Computed values

Within PBEsol, CsPb$_{2}$F$_{5}$ in I4/mmm is found to have a formation energy per atom of -2.41 eV atom⁻¹. A Sc atom occupying a Ta lattice site (Sc$_{\mathrm{Ta}}$) in Ta$_{2}$MoPd in P4/mmm (site fraction 1/16) was studied in r²SCAN, where its electronic density of states near the Fermi level (within about 0.4 eV) equals 0.744 states/eV per atom. Sr$_{2}$CoNbO$_{6}$ in Fm$\bar{3}$m was studied in HSE06, where its calculated largest energy gap near the Fermi level equals 3.651 eV and its calculated energy gap between occupied and unoccupied states equals 3.651 eV. The (010) surface of V11Cr in Cmmm (6.3 Å film) was studied in r2SCAN+rVV10, where its specific surface energy equals 2.97 J/m².